First-principles data

- HfZrTaNb5S12 (space group P1): PBEsol calculated band gap 0.3 eV
- Sr2HfSnO6 (space group #12), at the lattice parameters of Sr2TiSnO6: r2SCAN static permittivity 17
- MgZnTe2 (space group #115): r²SCAN+D4 lowest optical phonon at the zone centre (negative if imaginary) 44.24 cm⁻¹, mean electronic relative permittivity 6.235, long-wavelength refractive index (mean over directions) 2.497, birefringence (extraordinary less ordinary index) -0.048
- NaLi2Sb (space group #160): SG4 (remark: without LO-TO splitting) top optical phonon 398 cm⁻¹
- PbWO5 (space group #8): r2SCAN mean electron mass 0.46 electron masses
- Cs2LiAlCl6 (space group Fm-3m): TASK (remark: doubtful) hole mass (harmonic mean over directions) 1.728 m_e
- YPtAs (space group #186): WC density of states within about 0.2 eV of the Fermi level 0.318 states/eV per atom
- IrPt5 (space group C2/m): LDA density of states within about 0.2 eV of the Fermi level 1.575 states/eV per atom